First-principles data

SiO2 on Si(001) (model 3), Si atom (bonded to 1 O at 1.64 Å and 3 Si at 2.30 to 2.37 Å; bonded to the added O; 0.8 Å into the Si from the interface) at a Si dangling bond (backed by three Si, a centre of the Pb family) with added OH (charge 0; 0.3 Å into the Si from the interface) in a stack by r2SCAN ΔSCF on HSE06 geometries (remark: atoms' shifts narrowly missed their lab check; one small model of the interface; includes a wider rearrangement of the stack; atoms move off their sites; the frozen core made Si's shifts 12% too large in test molecules) => Si 2p CLS vs. the average BE inside defect-free Si 0.57 eV